According to r2SCAN ΔSCF, a Ga atom (neighbours O at 1.83, 1.86 and 1.86 Å; H at 1.63 Å; nearest metal Zn at 2.90 Å; 1.63 Å from the defect) at an O vacancy holding one H (charge +1; as H on metal; the missing O was bonded to 2 In, 1 Ga and 1 Zn; nearest metals Ga at 1.8 Å, In at 2.2 Å, In at 2.3 Å, Zn at 2.4 Å and In at 3.6 Å) in a-InGaZnO₄ model prepared by cooling at 270 K/ps (remark: not checked against measurements; a learned potential made the glass; without the cell's charged background, about 0.2 eV higher per unit of positive charge) has a Ga 2p XPS binding energy shift vs. the mean over Ga atoms in the defect-free film of 0.10 eV.
At the HSE06 ΔSCF on r2SCAN+rVV10 geometries level, a surface Si atom (bonded to 4 O, and to O of the adsorbate; 1.5 Å below the adsorbate-free surface's top heavy atom) beside intact adsorbed HCOOH on dried amorphous SiO2, with strained, exposed Si and 1.4 free OH per nm² (coverage 0.69 per nm²) (remark: its lab check passed, but had no case like this; one small patch, and a learned potential made the glass; the surface is metastable, as it has a lower form; at best metastable, as a reacted form is lower) shows a Si 2p3/2 core-level binding energy (CLBE, from the surface's pre-adsorption vacuum level, aligned to one measured peak) of 109.76 eV and an E_B(Si 2p3/2) − E_B(substrate Si 2p3/2) of 0.91 eV.